* gaseous Ni(OH)(dmap), name: (1-dimethylamino-2-propoxo)(hydroxo)nickel: G0W0@ωB97X-D3(BJ)//ωB97X-D3(BJ) (remark: not checked against measurements) ionization energy of occupied level 43, counted from the highest, degenerate levels grouped 24.2 eV, ionization energy of occupied level 44, counted from the highest, degenerate levels grouped 28.8 eV, ionization energy of occupied level 45, counted from the highest, degenerate levels grouped 29.0 eV, ionization energy of occupied level 46, counted from the highest, degenerate levels grouped 29.7 eV, ionization energy of occupied level 47, counted from the highest, degenerate levels grouped 29.9 eV